First-principles data

the (001) Bi1 O4 Y1 surface (P2/c, monoclinic) (10.9 Å film) was studied in mTASK, where its calculated direct band gap equals 2.198 eV.
A sheet of ZrTi2Sn2Se10 was studied in HSE06, where its EA equals 5.21 eV.
Within HISS+SOC, the (100) Br2 H1 K1 surface (I4/mcm, tetragonal) (7.3 Å film) is found to have an EA of 1.72 eV.
Within HSE06, W substituting for Mo in TiVMo2O10 (P4) (1 in 4) (remark: doubtful) is found to have a calculated maximum gap around the Fermi energy of 2.760 eV.
Within HISS+SOC, the (100) surface of Hg2Zn3S5 (Imm2) (3.9 Å film) is found to have a calculated direct band gap of 3.430 eV.
Cd2 Cs1 K1 P2 (C2/m, monoclinic) was studied in r2SCAN, where its mean atomic volume equals 30.3 Å³/atom.
A sulfur-for-phosphorus substitution (S(P)) in NaCl-type yttrium monophosphide (1 in 16) was studied in r2SCAN, where its unit-cell parameter a equals 5.673 angstrom, its average of the 6 shortest interatomic distances from the doping site equals 2.870 angstrom and its ΔV_atom/V_atom equals -0.465 %.
The (11-20) surface of NaBC (P63/mmc) (8.4 Å film) was studied in PBEsol, where its EA equals 1.91 eV.
Ag2 Ba1 In1 Sn1 (Imm2, orthorhombic) was studied in SG4, where its DOS within ~0.2 eV of EF equals 0.444 states/eV per atom.
Neutral antisite calcium on the platinum sublattice (Ca(Pt)) in B1 Ca1 Pt3 (P-6m2, hexagonal) (30-atom cell, from the pure elements) was studied in r2SCAN, where its formation enthalpy equals 2.10 eV.
Within HSE06, a neutral tellurium vacancy (V(Te)) (site 4 of 5) in Bi1 Ge2 In1 Te5 (P3m1, trigonal) (36-atom cell) is found to have a DOS within ~0.4 eV of EF of 0.231 states/eV per atom.
Within LDA, the (100) Sb2 Ti1 Zr1 surface (P2_1, monoclinic) (11.0 Å film) is found to have a DOS within ~0.2 eV of EF of 0.681 states/eV per atom.
Neutral antisite gallium on the arsenic sublattice (Ga(As)) (next to 3 Ga and 1 In) in As1 Ga2 In2 P3 (Pm, monoclinic) (32-atom cell) was studied in TM, where its calculated maximum gap around the Fermi energy equals 0.219 eV and its calculated electronic gap between occupied and empty levels equals 0.000 eV.
An aluminum-for-silicon substitution (Al(Si)) (site 3 of 3) in Co2 Ni3 Si10 (I4/mmm, tetragonal) (10% Al) was studied in WC, where its DOS within ~0.4 eV of EF equals 0.208 states/eV per atom.
Within HSE06, a germanium-for-arsenic substitution (Ge(As)) in As1 In4 P3 (Pmm2, orthorhombic) (1 in 4) is found to have a calculated maximum gap around the Fermi energy of 0.820 eV and a calculated electronic gap between occupied and empty levels of 0.000 eV.
Within HSE06, Ca4Hf4O11 (Pm) is found to have a unit-cell parameter a of 5.582 angstrom, a b lattice parameter of 7.982 angstrom and a c-axis lattice parameter of 5.727 angstrom.